Computed values

At the HSE06 hybrid DFT level, beta-bismuth arsenate shows a theoretical least direct gap of 4.55 eV.
According to r2SCAN meta-GGA, Li2O4PbSr in I-42m, #121 has a shear modulus of 33 GPa and a Young's modulus of 86 GPa.
At the r2SCANh level, Al3BGa12P16 in I-43m, #217 shows a magnetic moment of 0.00 μB per atom.
At the r2SCAN meta-GGA level, Cu2ZnSnS4 in I-42m shows a shear modulus of 32 GPa and a Young's modulus of 84 GPa.
At the r2SCAN meta-GGA level, the neutral point defect Vac_{Fe} in Fe6Ga6Mn in R-3m, #166 shows a change of the net moment by a vacancy of -2.01 μB.
According to the study of a defect (r2SCAN, against HSE06's band edges, with one trapped carrier's self-interaction removed), the point defect Ca_{Al} in Al7N8Y in Cm, #8 has a defect's formation energy in mid-gap, under the growth that favours it of 1.07 eV.
According to HSE06 hybrid DFT, Bi32Ca15GeO64 in C2/m, #12 has a theoretical band gap of 1.89 eV.
According to r2SCAN meta-GGA, thorium monosilicide (ThSi) in Pnma, #62 has a formation energy of -0.72 eV per atom. Experiment gives it a formation enthalpy of -30.6 kcal/mol (298 K).
At the r2SCAN meta-GGA level, CdEu3O in Pm-3m, #221 shows a largest atomic moment of 6.71 μB, a magnetisation of 2.06 T, a size of the spin polarisation at Fermi level of 55 % and a lead of parallel spins over the best other order of 23 meV per magnetic atom.
According to r2SCAN meta-GGA, the Ca2Cl5Cs3I2 (001) surface in I4/mmm, #139 has a surface energy of 0.06 J/m².
According to r2SCAN meta-GGA, Ba2CuO4Sc in P4/mmm, #123 has a density of 5.47 g/cm³, an energy above competing phases of -41 meV/atom and a cohesive energy of 5.72 eV/atom.
According to r2SCAN+U, Mg11Mn2O13 in P-1 has a bulk modulus of 165 GPa.